{"formula": "Mg1 Pb1 S2", "sg": "No. 156", "xc": "PET-OMat-S (machine-learned potential)", "single-crystal elastic constant C11 [GPa]": 51.89, "single-crystal elastic constant C12 [GPa]": 27.47, "single-crystal elastic constant C13 [GPa]": 28.44, "single-crystal elastic constant C33 [GPa]": 61.09, "single-crystal elastic constant C44 [GPa]": -9.30}
{"formula": "B1 Cl1 N2 Na4", "sg": "No. 123", "xc": "PET-OMat-S (machine-learned potential)", "single-crystal elastic constant C11 [GPa]": 49.46, "single-crystal elastic constant C12 [GPa]": 16.01, "single-crystal elastic constant C13 [GPa]": 0.00, "single-crystal elastic constant C33 [GPa]": -0.09, "single-crystal elastic constant C44 [GPa]": 0.16}
{"formula": "LaScO3 (lanthanum scandate)", "sg": "No. 156", "case": "lattice parameters set to LaLuO3 values", "xc": "MACE-MPA-0 (machine-learned potential)", "single-crystal elastic constant C11 [GPa]": 142.6, "single-crystal elastic constant C12 [GPa]": 107.7, "single-crystal elastic constant C13 [GPa]": 43.11, "single-crystal elastic constant C33 [GPa]": 80.28, "single-crystal elastic constant C44 [GPa]": 38.60}
{"formula": "TlLi3H8N4", "sg": "I-4", "xc": "PET-OMAD-S (machine-learned potential)", "single-crystal elastic constant C11 [GPa]": 32.14, "single-crystal elastic constant C12 [GPa]": 10.85, "single-crystal elastic constant C13 [GPa]": 10.36, "single-crystal elastic constant C33 [GPa]": 42.21, "single-crystal elastic constant C44 [GPa]": -217.1}